Task: estimate the HSE06 result for the (11-20) surface of Cd2Zn3S2Te3 (R3m) (4.2 Å film).
Answer: electron affinity 3.04 eV

Q: What does rMS-RPBEl give for orthorhombic BaSrCd2Hg2 (Imm2, #44)?
A: The computed band gap is 0.00 eV.

Q: What does optPBE-vdW give for MnRhIrSi (F-43m)?
A: The magnetic moment is 1.20 μB per atom.

Q: What does HSE06 give for orthorhombic LaUW2B8 (Amm2, #38)?
A: The magnetic moment is 0.14 μB per atom.

Task: estimate the LDA result for a P dopant on an As site in triclinic Pd3As (P1, #1) (1/8 substitution) (remark: doubtful: it includes the strain energy of another functional's geometry).
Answer: substitution energy -0.66 eV

Q: What does HSE06 give for tetragonal Mg3PtPd2 (P4/mmm, #123)?
A: The computed band gap is 0.00 eV.

Q: What does r2SCAN give for the (10-11) face of rhombohedral RuPt (R-3m, #166) (9.3 Å slab)?
A: The density of states within about 0.2 eV of the Fermi level is 1.070 states/eV per atom.

Q: What does mBEEF give for a slab model of the (110) surface of Y3Zn2Ga (about 8 Å thick, with tin in place of the outermost gallium)?
A: The computed band gap is 0.00 eV.